ωB97M-V/C-PCM//B3LYP-D4 predicts that Ge–Si bond cleavage in GeH2(OH)-SiH3 (a cluster model of SiGe) by F⁻ in aqueous solution (plus 3 explicit H2O, etchant conc. 1 M, proceeding associatively) (remark: this method missed its lab check; ωB97M-V's barriers for Ge and SiGe are far above those from measured etch rates) has a Gibbs energy of activation at 25 °C taken as the largest increase from the reactants or any preceding minimum of 126.5 kJ mol⁻¹ and a log10 of the per-bond transition state theory rate in s⁻¹ at 25 °C in 1 M etchant of -9.4.
r2SCAN-D4/SMD//B3LYP-D4 predicts that the aqueous cleavage of the Si-H bond of Si(OH)F2-H by F⁻ (3 further explicit waters, etchant at 1 mol/L, an alternative to the lowest path found, associative path) (remark: this method missed its lab check) has a Gibbs energy of activation at 25 °C taken as the largest increase from the reactants or any preceding minimum of 81.1 kJ mol⁻¹.